Relaxed structures from a DFT study of Ti on In's site at the P core of the 90° Shockley partial in InP (F-43m)

They can include metastable forms and reference structures, such as a clean host or a free molecule. Learned potentials proposed many of the starting structures, and made any amorphous part.

The defect in the dipole's cell (In287P288Ti, charge +1), relaxed in r2SCAN:
576
Lattice="20.4103 -20.5032 0.021 22.9027 20.5032 -0.0398 0 0 16.707" pbc="T T T"
P 11.419 -10.671 0.021
In 28.27 -9.834 0.002
P 28.306 -7.277 0.005
In 8.952 -6.369 0.016
In 30.693 -6.43 0.029
P 30.79 -3.872 0.014
P 37.687 -3.933 -0.002
P 8.851 -3.814 0.014
In 3.962 -2.983 0.005
In 18.928 -2.986 -0.003
P 19.363 -0.453 -0.008
In 1.105 0.422 0.001
In 8.182 0.402 0.033
P 36.877 2.933 -0.01
P 22.071 2.988 -0.01
In 17.376 3.898 -0.004
In 24.486 3.864 -0.013
P 31.885 6.349 0.036
P 17.441 6.442 0.006
P 24.599 6.417 -0.005
In 34.308 7.249 -0.008
In 19.832 7.279 -0.003
In 27.021 7.261 -0.001
P 19.841 9.83 0.006
P 27.054 9.821 -0.006
In 15.041 10.62 0.03
In 22.238 10.69 -0.008
In 29.474 10.681 0.007
P 22.179 13.247 -0.014
P 29.44 13.243 -0.015
In 17.382 14.023 -0.008
In 24.586 14.1 -0.021
In 19.637 17.491 -0.034
P 3.529 -0.445 0.064
In 31.868 3.77 0.107
P 14.987 13.169 0.085
In 14.543 0.596 0.196
In 33.19 -3.083 0.297
P 33.93 -0.617 0.901
In 12.053 0.594 1.463
P 36.002 -0.631 1.741
P 12.755 -3.719 1.928
In 12.676 -6.298 2.03
P 30.055 -0.505 2.003
In 25.385 0.444 1.991
In 40.846 0.446 2.037
P 11.424 3.04 2.011
In 6.752 3.887 2.031
In 13.781 3.95 2.043
In 9.06 7.269 2.031
In 23.222 17.506 2.047
P 22.836 20.052 2.044
P 17.622 -17.51 2.087
In 20.034 -16.652 2.093
P 19.911 -14.098 2.091
P 27.078 -14.067 2.066
In 15.033 -13.265 2.097
In 22.317 -13.247 2.09
P 15.039 -10.687 2.092
P 22.284 -10.689 2.087
P 29.446 -10.689 2.08
In 31.852 -9.906 2.088
In 10.217 -9.764 2.115
In 17.467 -9.824 2.093
In 24.681 -9.829 2.09
P 31.844 -7.366 2.088
P 17.526 -7.257 2.096
P 24.724 -7.272 2.085
P 10.234 -7.179 2.102
In 19.953 -6.406 2.088
In 27.118 -6.426 2.09
P 27.228 -3.869 2.074
P 5.22 -3.821 2.106
P 20.104 -3.846 2.094
In 36.517 -3.141 2.103
In 22.525 -2.97 2.078
In 29.619 -3.04 2.098
In 7.644 -2.919 2.14
In 15.28 -2.926 2.059
P 15.904 -0.437 2.118
P 22.948 -0.431 2.056
In 4.78 0.423 2.13
In 18.277 0.425 2.108
P 4.388 2.97 2.07
P 18.505 2.982 2.084
P 25.711 2.988 2.06
In 35.549 3.723 2.078
In 28.165 3.816 2.068
In 20.897 3.852 2.084
P 35.51 6.317 2.067
P 21.004 6.409 2.088
P 28.247 6.383 2.079
P 13.832 6.489 2.075
In 30.68 7.235 2.129
In 16.242 7.261 2.093
In 23.404 7.277 2.085
P 16.239 9.809 2.116
P 23.435 9.836 2.084
P 30.709 9.816 2.094
In 18.632 10.66 2.093
In 25.848 10.693 2.082
P 18.572 13.213 2.092
P 25.808 13.254 2.073
In 20.963 14.082 2.075
In 28.226 14.123 2.077
P 20.832 16.638 2.055
In 34.224 -6.541 2.228
P 33.036 2.882 2.248
P 7.234 -0.38 2.251
P 34.168 -4.005 2.412
In 32.354 0.42 2.651
P 12.318 -0.418 3.854
In 28.832 0.427 4.036
In 37.088 0.429 3.991
In 11.644 -2.885 4.087
P 26.449 -0.443 4.128
P 39.562 -0.441 4.054
In 1.131 0.427 4.149
P 14.916 2.984 4.12
P 36.85 2.97 4.148
P 7.872 3.099 4.141
In 39.291 3.838 4.129
In 10.262 3.931 4.11
P 10.254 6.475 4.119
P 24.432 16.643 4.141
In 19.639 17.524 4.133
P 21.224 -17.525 4.179
In 23.625 -16.668 4.182
P 16.276 -14.106 4.179
P 23.503 -14.113 4.178
In 25.896 -13.261 4.172
In 18.697 -13.249 4.178
P 11.425 -10.68 4.194
P 18.677 -10.689 4.177
P 25.85 -10.707 4.174
In 28.244 -9.882 4.169
In 13.838 -9.766 4.171
In 21.09 -9.835 4.175
P 21.144 -7.276 4.174
P 28.249 -7.339 4.175
P 13.868 -7.183 4.151
In 30.655 -6.595 4.19
In 16.32 -6.365 4.182
In 23.545 -6.406 4.171
In 9.032 -6.239 4.193
P 30.646 -4.074 4.164
P 37.703 -3.906 4.204
P 16.436 -3.801 4.189
P 23.689 -3.85 4.165
P 9.065 -3.633 4.198
In 3.935 -2.996 4.184
In 18.902 -2.967 4.177
In 26.089 -2.986 4.159
P 3.533 -0.453 4.173
P 19.364 -0.436 4.234
In 14.712 0.407 4.193
In 21.792 0.434 4.176
P 29.361 2.942 4.181
P 22.089 2.984 4.164
In 17.307 3.832 4.163
In 24.505 3.854 4.153
P 17.402 6.392 4.182
P 24.618 6.415 4.164
P 31.883 6.35 4.242
In 19.799 7.248 4.174
In 34.313 7.238 4.163
In 12.647 7.287 4.169
In 27.038 7.273 4.165
P 12.636 9.83 4.175
P 19.821 9.806 4.179
P 27.082 9.842 4.164
In 15.047 10.61 4.214
In 22.219 10.674 4.172
In 29.504 10.728 4.174
P 22.163 13.232 4.165
P 29.51 13.309 4.158
In 17.39 14.042 4.192
In 24.57 14.088 4.158
In 31.852 3.775 4.33
P 15.02 13.151 4.27
In 8.357 0.58 4.38
In 32.93 -3.122 4.487
P 32.256 -0.637 5.126
In 10.843 0.585 5.653
P 30.178 -0.637 5.947
P 36.123 -0.502 6.135
In 40.818 0.43 6.146
In 29.58 -3.127 6.23
In 25.36 0.459 6.244
P 11.429 3.036 6.175
In 20.888 3.838 6.247
In 28.132 3.847 6.246
In 13.815 3.866 6.226
P 13.826 6.428 6.246
In 9.06 7.265 6.219
P 25.8 13.236 6.242
In 28.216 14.1 6.239
P 20.828 16.649 6.226
In 23.219 17.517 6.228
P 22.845 20.067 6.193
P 17.599 -17.521 6.261
In 20.018 -16.665 6.266
P 19.9 -14.107 6.269
P 27.078 -14.073 6.273
In 22.309 -13.257 6.267
In 15.075 -13.221 6.268
P 15.057 -10.655 6.256
P 22.275 -10.697 6.267
P 29.446 -10.689 6.258
In 31.845 -9.883 6.289
In 10.22 -9.767 6.281
In 17.483 -9.814 6.264
In 24.671 -9.836 6.257
P 17.539 -7.255 6.258
P 24.709 -7.281 6.263
P 31.841 -7.34 6.312
P 10.234 -7.181 6.278
In 27.104 -6.452 6.259
In 19.963 -6.406 6.265
In 12.675 -6.3 6.262
P 20.11 -3.85 6.256
P 27.192 -3.9 6.26
P 5.199 -3.85 6.262
P 12.743 -3.716 6.268
In 22.53 -2.978 6.257
In 36.509 -3.047 6.274
In 7.611 -2.925 6.264
In 15.248 -2.91 6.299
P 6.989 -0.437 6.315
P 22.957 -0.441 6.262
In 4.62 0.417 6.296
In 18.119 0.43 6.306
P 4.378 2.976 6.257
P 18.483 2.976 6.253
P 25.692 3 6.253
In 35.641 3.847 6.277
In 6.752 3.878 6.256
P 20.999 6.398 6.257
P 28.237 6.406 6.263
P 35.559 6.405 6.253
In 16.225 7.245 6.274
In 23.403 7.263 6.25
In 30.666 7.264 6.307
P 16.233 9.797 6.304
P 23.433 9.823 6.255
P 30.704 9.836 6.27
In 18.63 10.646 6.269
In 25.846 10.677 6.251
P 18.575 13.199 6.277
In 20.961 14.09 6.253
In 34.232 -6.529 6.372
P 15.658 -0.372 6.415
P 33.221 2.941 6.429
P 34.192 -3.987 6.481
In 33.848 0.47 6.815
P 10.572 -0.438 8.029
In 29.131 0.422 8.192
In 37.362 0.405 8.167
In 25.89 -13.211 8.344
P 25.868 -10.659 8.347
In 28.268 -9.833 8.336
P 13.898 -7.23 8.327
In 16.338 -6.395 8.349
P 16.485 -3.841 8.344
In 18.929 -2.986 8.349
In 26.099 -2.957 8.336
In 11.27 -2.906 8.259
P 19.364 -0.453 8.343
P 39.743 -0.458 8.279
P 26.645 -0.435 8.261
In 21.765 0.441 8.326
P 36.879 2.935 8.345
P 7.931 2.98 8.323
P 22.071 2.988 8.341
P 29.396 2.962 8.315
P 14.999 3.11 8.333
In 10.291 3.889 8.275
In 17.376 3.897 8.347
In 24.487 3.864 8.338
In 39.295 3.853 8.323
P 10.252 6.44 8.301
P 24.6 6.417 8.346
In 12.646 7.26 8.336
In 19.833 7.278 8.348
In 34.309 7.252 8.346
P 27.055 9.821 8.347
In 22.238 10.69 8.344
P 22.179 13.247 8.338
P 29.441 13.244 8.338
In 24.586 14.1 8.332
P 24.452 16.657 8.315
In 19.635 17.49 8.323
P 21.215 -17.526 8.356
In 23.613 -16.665 8.36
P 16.282 -14.092 8.361
P 23.508 -14.104 8.356
In 18.703 -13.238 8.36
P 11.419 -10.669 8.375
P 18.679 -10.677 8.359
In 13.845 -9.8 8.352
In 21.094 -9.825 8.357
P 21.153 -7.263 8.361
P 28.302 -7.275 8.351
In 8.952 -6.369 8.368
In 23.562 -6.399 8.359
In 30.687 -6.426 8.376
P 30.789 -3.867 8.357
P 37.684 -3.932 8.355
P 8.851 -3.814 8.367
P 23.699 -3.838 8.351
In 3.963 -2.983 8.359
P 3.529 -0.445 8.42
In 1.105 0.422 8.355
In 8.182 0.402 8.387
P 17.441 6.442 8.357
P 31.886 6.354 8.393
In 27.021 7.261 8.353
P 12.634 9.816 8.356
P 19.841 9.83 8.356
In 15.038 10.625 8.393
In 29.474 10.682 8.36
In 17.373 14.025 8.363
In 14.542 0.595 8.547
In 31.869 3.777 8.466
P 14.973 13.176 8.463
In 33.19 -3.078 8.629
P 33.935 -0.617 9.247
In 12.053 0.592 9.816
P 36.003 -0.629 10.093
P 12.754 -3.72 10.281
In 25.382 0.448 10.341
P 17.625 -17.508 10.442
In 20.037 -16.649 10.447
P 19.915 -14.095 10.446
P 27.08 -14.061 10.418
In 22.322 -13.243 10.444
P 15.039 -10.687 10.446
P 22.293 -10.683 10.443
P 29.442 -10.683 10.424
In 17.466 -9.824 10.448
In 24.69 -9.824 10.44
In 19.948 -6.404 10.446
In 27.141 -6.411 10.431
In 12.675 -6.298 10.383
P 27.224 -3.86 10.433
P 20.1 -3.844 10.449
In 29.616 -3.052 10.43
In 22.519 -2.965 10.431
In 15.279 -2.927 10.411
P 30.058 -0.52 10.365
P 22.945 -0.427 10.41
In 40.847 0.447 10.391
P 4.39 2.974 10.423
P 11.424 3.038 10.365
P 18.506 2.981 10.435
P 25.708 2.991 10.414
In 35.549 3.721 10.432
In 28.163 3.818 10.426
In 6.753 3.891 10.384
In 13.785 3.941 10.399
In 20.897 3.852 10.435
P 35.509 6.316 10.421
P 21.005 6.408 10.439
P 28.245 6.384 10.435
P 13.84 6.479 10.434
In 9.063 7.269 10.382
In 16.248 7.257 10.447
In 23.406 7.277 10.437
P 23.437 9.836 10.435
P 30.708 9.817 10.449
In 18.64 10.657 10.447
In 25.849 10.694 10.434
P 18.579 13.21 10.449
P 25.811 13.255 10.425
In 20.969 14.083 10.429
In 28.228 14.123 10.43
P 20.834 16.638 10.411
In 23.224 17.508 10.402
P 22.838 20.054 10.4
In 15.032 -13.266 10.45
In 31.841 -9.896 10.463
In 10.217 -9.764 10.469
P 17.523 -7.257 10.452
P 24.749 -7.266 10.452
P 10.233 -7.179 10.455
P 5.221 -3.82 10.459
In 36.514 -3.138 10.459
In 7.645 -2.918 10.494
P 15.904 -0.44 10.469
In 4.781 0.426 10.484
In 18.277 0.424 10.459
In 30.678 7.237 10.484
P 16.247 9.804 10.469
P 31.755 -7.308 10.557
In 34.203 -6.535 10.602
P 7.234 -0.379 10.605
P 33.036 2.874 10.604
P 34.155 -4.001 10.756
In 32.361 0.407 10.999
P 12.319 -0.42 12.207
In 37.088 0.428 12.345
In 11.644 -2.886 12.441
P 39.562 -0.441 12.408
In 28.826 0.419 12.387
P 21.232 -17.517 12.533
In 23.633 -16.657 12.536
P 16.277 -14.106 12.532
P 23.517 -14.098 12.532
In 18.699 -13.248 12.532
In 25.913 -13.242 12.525
P 11.422 -10.683 12.548
P 18.68 -10.687 12.53
P 25.876 -10.676 12.528
In 28.278 -9.868 12.523
In 13.836 -9.768 12.525
In 21.093 -9.833 12.529
P 21.149 -7.273 12.528
P 28.389 -7.277 12.527
P 13.864 -7.184 12.504
In 16.314 -6.365 12.536
In 23.549 -6.401 12.525
In 9.031 -6.239 12.547
P 30.629 -4.196 12.507
P 16.432 -3.801 12.543
P 23.684 -3.846 12.52
In 3.937 -2.994 12.537
In 18.897 -2.965 12.531
In 26.079 -2.977 12.514
P 3.535 -0.451 12.527
P 26.441 -0.438 12.482
In 1.134 0.434 12.503
In 14.714 0.4 12.546
In 21.788 0.437 12.529
P 29.358 2.934 12.536
P 14.921 2.975 12.473
P 22.086 2.987 12.518
P 36.851 2.968 12.502
P 7.873 3.102 12.494
In 17.31 3.827 12.516
In 39.292 3.839 12.483
In 10.264 3.931 12.463
In 24.502 3.856 12.507
P 17.409 6.387 12.534
P 24.617 6.417 12.518
P 10.255 6.478 12.473
In 19.804 7.245 12.526
In 34.311 7.234 12.517
In 12.652 7.28 12.522
In 27.036 7.276 12.519
P 12.645 9.828 12.527
P 19.828 9.802 12.532
P 27.081 9.844 12.518
In 22.225 10.673 12.524
In 29.503 10.729 12.528
P 22.171 13.231 12.517
P 29.509 13.31 12.512
In 17.394 14.04 12.543
In 24.576 14.089 12.511
P 24.435 16.644 12.495
In 19.638 17.524 12.486
Ti 30.668 -6.568 12.557
P 37.7 -3.909 12.556
P 9.065 -3.633 12.552
P 19.361 -0.434 12.587
P 31.88 6.346 12.596
In 15.06 10.603 12.566
P 15.02 13.144 12.622
In 8.358 0.582 12.733
In 31.849 3.769 12.682
In 32.928 -3.158 12.842
P 32.249 -0.678 13.469
In 10.844 0.584 14.006
P 30.172 -0.673 14.284
P 36.122 -0.509 14.486
In 40.818 0.431 14.5
P 11.43 3.036 14.528
P 22.846 20.07 14.544
P 17.601 -17.52 14.614
In 20.021 -16.663 14.619
P 19.904 -14.105 14.622
P 27.081 -14.066 14.628
In 22.313 -13.254 14.621
In 15.071 -13.226 14.621
P 15.054 -10.659 14.609
P 22.283 -10.693 14.619
P 29.447 -10.682 14.62
In 31.841 -9.873 14.621
In 10.219 -9.769 14.634
In 17.48 -9.815 14.617
In 24.68 -9.835 14.615
P 17.535 -7.256 14.609
P 24.734 -7.28 14.604
P 31.783 -7.283 14.558
P 10.233 -7.183 14.632
In 19.957 -6.405 14.614
In 27.129 -6.447 14.625
In 12.673 -6.301 14.617
P 27.19 -3.9 14.606
P 5.2 -3.849 14.616
P 20.105 -3.849 14.608
P 12.742 -3.717 14.622
In 29.584 -3.157 14.603
In 36.509 -3.052 14.627
In 22.523 -2.974 14.611
In 7.612 -2.925 14.617
P 22.951 -0.438 14.615
In 4.622 0.42 14.65
In 25.352 0.463 14.599
P 4.38 2.98 14.61
P 18.483 2.976 14.609
P 25.688 3.002 14.607
In 20.888 3.838 14.603
In 28.128 3.849 14.597
In 35.634 3.836 14.63
In 6.754 3.882 14.609
In 13.818 3.856 14.576
P 13.834 6.417 14.592
P 21 6.398 14.613
P 28.235 6.407 14.615
P 35.555 6.396 14.607
In 16.232 7.238 14.624
In 9.065 7.266 14.574
In 23.403 7.264 14.605
P 23.434 9.823 14.61
P 30.703 9.835 14.624
In 18.638 10.643 14.62
In 25.846 10.678 14.606
P 18.587 13.195 14.621
P 25.801 13.237 14.597
In 20.97 14.091 14.602
In 28.217 14.101 14.594
P 20.83 16.65 14.578
In 23.221 17.52 14.579
In 34.234 -6.531 14.716
In 15.247 -2.912 14.654
P 6.99 -0.436 14.667
In 18.118 0.43 14.662
In 30.665 7.262 14.66
P 16.243 9.79 14.653
P 34.186 -3.994 14.847
P 15.658 -0.374 14.771
P 33.213 2.917 14.776
In 33.842 0.444 15.168
P 10.572 -0.437 16.382
In 29.121 0.418 16.544
In 37.358 0.403 16.522
In 11.27 -2.906 16.613
P 39.741 -0.457 16.631
P 26.639 -0.439 16.61
In 10.291 3.889 16.627
P 21.215 -17.526 16.709
In 23.613 -16.665 16.715
P 16.281 -14.093 16.713
P 23.508 -14.104 16.71
In 18.702 -13.239 16.712
In 25.891 -13.211 16.702
P 18.678 -10.678 16.709
P 25.87 -10.66 16.705
In 13.845 -9.801 16.705
In 21.093 -9.826 16.707
P 21.152 -7.264 16.703
P 13.898 -7.231 16.681
In 16.338 -6.395 16.703
In 23.562 -6.401 16.701
P 16.485 -3.841 16.699
P 23.7 -3.84 16.697
In 26.101 -2.962 16.698
In 21.764 0.441 16.684
P 7.931 2.98 16.675
P 29.394 2.958 16.658
P 14.999 3.11 16.689
In 39.293 3.852 16.675
P 10.252 6.44 16.655
In 12.647 7.259 16.67
P 12.636 9.814 16.678
P 24.452 16.657 16.667
